baddeleyite-type HfO₂, Nb_Hf–V_O pair, charge 0, spin 1/2, on the O site with 4 Hf at a mean 2.20 Å, about C1 symmetry, nucleus: Hf with 6 O at 2.02 to 2.26 Å, 3.33 Å from the atom with the most spin | DD-PBE0 on HSE06 geometries (remark: hardly checked against measurements for such a metal; the isotropic part lacks core polarization) | A_iso(¹⁷⁷Hf): -12.4 MHz | dipolar ¹⁷⁷Hf hyperfine coupling constant T (A∥ = a_iso + 2T): -1.18 MHz
HfZrO4 (Pc), Sc on Hf's site next to interstitial H, polar orthorhombic phase, Hf and Zr in alternate (001) planes, charge -1, spin 1/2, about C1 symmetry, nucleus: Hf with 7 O at 2.04 to 2.28 Å and 1 H at 2.42 Å, 3.36 Å from the atom with the most spin | HSE06 (remark: hardly checked against measurements for such a metal; this charge is never the stable one; the isotropic part lacks core polarization) | A_iso(¹⁷⁷Hf): -10.4 MHz | dipolar ¹⁷⁷Hf hyperfine coupling constant T (A∥ = a_iso + 2T): 1.31 MHz